We ran r2SCAN on a Zn atom (bonded to 4 O; 3.44 Å from the defect) at an O vacancy (charge +2; the missing O was bonded to 4 Zn; nearest metals Zn at 2.3 Å, Zn at 2.4 Å, Zn at 2.6 Å, Zn at 3.3 Å and Zn at 3.4 Å) in amorphous gallium-zinc oxide (1:5 Ga:Zn) (remark: such values missed their lab check; a learned potential made the glass; the sign means little, as η is near 1) and found that its electric quadrupole interaction constant C_Q(⁶⁷Zn) is -29.4 MHz and its asymmetry parameter η of the electric field gradient tensor is 0.98.